Simulation summary

Q: What does r2SCAN+DMFT at 600 K give for orthorhombic ScTi2N3 (Immm)?
A: The magnetic-ion contribution to the states at the poorer edge of the DMFT gap (0 if there is no gap or a wide band sets it) is 0.00 %.

Q: What does r²SCAN give for ScCu2Si2 (I4/mmm)?
A: The calculated density is 5.24 g/cm³, the energy relative to competing phases is -35 meV atom⁻¹, the E_coh is 4.76 eV/atom and the density of states at the Fermi level is 0.20 per eV per atom.

Q: What does r²SCAN give for trigonal ScHf2N3 (P-3m1)?
A: The bulk modulus is 256 GPa.

Task: estimate the r2SCAN+U result for monoclinic NaV4O8 (Cm).
Answer: calculated density 4.07 g/cm³ and energy relative to competing phases 47 meV atom⁻¹

Task: estimate the r2SCAN+rVV10 result for the (110) facet of cubic CoPS (P2_13) (spin-restricted).
Answer: γ_surf 2.0 J/m2

Q: What does r²SCAN give for tetragonal MgCoZn (P4_122)?
A: The bulk modulus is 95 GPa.

Q: What does r²SCAN give for MgCrO4 (C2/m)?
A: The calculated density is 3.15 g/cm³, the energy relative to competing phases is 14 meV atom⁻¹ and the E_coh is 5.02 eV/atom.

Q: What does r²SCAN give for hexagonal Fe3NiP2 (P-62m)?
A: The calculated density is 7.24 g/cm³, the energy relative to competing phases is 5 meV atom⁻¹, the E_coh is 4.61 eV/atom and the density of states at the Fermi level is 0.43 per eV per atom.